According to ωB97M-V//ωB97X-D3(BJ), gaseous Fe(PF3)3 (name: tris(trifluorophosphine)iron) has a ΔE_relax (cation, neutral geometry → cation geometry) of -1.39 eV.

At the r2SCAN level, chlorine at the [1-10] tilt Σ11 (113) symmetric coincidence-site-lattice grain boundary in FCC Cu (one impurity atom per 0.85 nm²) (remark: only its sign was checked against measurements) shows a Rice-Wang embrittlement energy per solute atom, signed negative for embrittlers and positive for cohesion enhancers, solute at its lowest-energy site on either fracture surface of -3.62 eV and a change in work of separation per unit area (solute at its most stable site on either fracture surface) of -0.68 J/m^2.

According to HSE06, extra H atom at an interstitial site near the amorphous Al2O3/amorphous SiO2 interface (z = 4.9 Å into a-Al2O3 (z = 0 at interface 2), nearest bonded atoms 1 O at q = +1 and 2 Al at q = -1) (remark: one site in one model) has a total spin magnetisation in charge state -1 of 0.00 μB, a minimum bond length at the H atom (H–Al bond), charge state -1 of 1.617 Å and an intrinsic atomic orbital (IAO) partial charge of H in charge state -1 of -0.25 e.

According to ωB97X-D3(BJ), gaseous TaI2⁺ (triplet, cation of: tantalum diiodide) has a harmonic frequency ω_1 (of 3 modes, lowest first) of 46 cm⁻¹, a harmonic frequency ω_2 (of 3 modes, lowest first) of 242 cm⁻¹ and a harmonic frequency ω_3 (of 3 modes, lowest first) of 278 cm⁻¹.

According to scalar-relativistic Hartree-Fock, the Zr–Te pair (neutral atoms, isolated) (lowest electronic state found, unrestricted calculation) (remark: unlike r2SCAN's) has a difference between the numbers of majority- and minority-spin electrons at 0.4 Å of 2, a difference between the numbers of majority- and minority-spin electrons at 0.45 Å of 2, a difference between the numbers of majority- and minority-spin electrons at 1.3 Å of 4 and a difference between the numbers of majority- and minority-spin electrons at 1.4 Å of 4.

According to optB88-vdW//rev-vdW-DF2, CH3CCHC on (010)-oriented NiSi with a mixed Ni/Si terminating layer (crystal axes chosen so that b < a < c) (remark: the same calculation in rev-vdW-DF2 missed its lab check) has a formation energy ΔEf with respect to gaseous CH4 and H2 of 3.53 eV.

According to transition-state theory with Eckart tunneling on ωB97M-V//ωB97X-D3(BJ), the gas-phase oxidative addition Rh(C2H4)2(acac) + HCl → RhH(C2H4)2(acac)Cl (acac: acetylacetonate) (remark: this method missed its lab check on rates; may be far slower at low pressure) has a log10 P_rxn (per collision, T = 100 °C, high-pressure limit) of -12.9, a log10 P_rxn (per collision, T = 200 °C, high-pressure limit) of -11.0, a log10 P_rxn (per collision, T = 300 °C, high-pressure limit) of -9.7 and a log10 P_rxn (per collision, T = 400 °C, high-pressure limit) of -8.8.

According to transition-state theory on HSE06-D3(BJ)//r2SCAN+rVV10 with a CCSD(T) cluster correction, the etch step (*N)2(*NH)SiF + NH3(g) → (*N)2SiF(NH2)···*NH2 (NH3 adding across the Si-N back bond (to *NH)) on β-Si3N4(0001) with 6.0 NH2 and 6.0 NH per nm² (1.50 nm² cell) (remark: r2SCAN+rVV10 missed its lab check on barriers; a higher saddle may lie on the way) has a decadic logarithm of the barrier-crossing frequency per vacant site in s⁻¹ from the gas at 1 Torr and 25 °C of -34.1, a decadic logarithm of the barrier-crossing frequency per vacant site in s⁻¹ from the gas at 1 Torr and 250 °C of -18.6, a decadic logarithm of the barrier-crossing frequency per vacant site in s⁻¹ from the gas at 1 Torr and 600 °C of -10.2, a base-10 logarithm of the first-order rate constant in s⁻¹ for reaction of the adsorbed reactant at 25 °C of -29.7, a base-10 logarithm of the first-order rate constant in s⁻¹ for reaction of the adsorbed reactant at 250 °C of -12.4 and a base-10 logarithm of the first-order rate constant in s⁻¹ for reaction of the adsorbed reactant at 600 °C of -3.2.

According to CCSD(T) with measured sublimation enthalpies and rev-vdW-DF2's formation energy of the solid, the reaction Ta(CH3O)5(g) + Si2Cl6(g) → TaSi2(s) + 5 CO(g) + 9/2 H2(g) + 6 HCl(g) has a heat of reaction at 298 K (ΔH) of 11.38 eV.

At the ωB97M(2) with measured sublimation enthalpies level, the reaction RuCl2(CO)3(g) + 1/3 Al(CH3)3(g) → Ru(s) + 1/3 AlCl3(g) + CH3Cl(g) + 3 CO(g) (remark: the same calculation in ωB97M-V missed its lab check) shows a heat of reaction at 298 K (ΔH) of 0.58 eV.

At the ωB97M-V//r2SCAN+rVV10 level, the reaction N-H* + SiMe3(NMe2) → N-SiMe3* + HNMe2 (SiMe3(NMe2) = (dimethylamino)trimethylsilane) on AlN(0001) with a mixed 3:1 NH2:NH3 termination, one group on every top Al atom (surface cell area 1.00 nm²) (remark: not checked against measurements; the polar slab has an unscreened field) shows an energy change of reaction from isolated reactants to adsorbed products of 0.12 eV, a ΔE, separated reactants → separated products of 0.60 eV and an E_des of the gaseous product of 0.48 eV.

At the LDA + Kubo-Greenwood on PBEsol geometries level, Al randomly substituted for Ni in Al3Ni2 (No. 164) (concentration 15% on the nickel sublattice, 6.0 per 100 sites overall, frozen ions, orientationally averaged) (remark: not checked against measurements) shows an electrical resistivity in the T → 0 limit of 33.0 uOhm cm and a residual resistivity per unit defect concentration of 5.5 μΩ cm per % of sites.